Simulation summary

| crystal | symmetry | system | method | result |
|---|---|---|---|---|
| vanadium palladium nitride (V2PdN) | R-3m | - | DFT (PBEsol) | density of states within about 0.2 eV of the Fermi energy 0.804 states/eV per atom; average Fermi velocity 3.493 10⁵ m/s; Voigt–Reuss–Hill shear modulus 102.0 GPa; Hill-averaged Young's modulus 267.6 GPa; elastic stiffness c11 403.8 GPa; elastic stiffness c12 146.2 GPa |
| Mg3GeS4 | I-42m | using the Mg3GeSe4 cell parameters | r2SCAN meta-GGA | ⟨dNN⟩ 2.594 Å; average of the 4 shortest interatomic distances from the S site 2.619 Å |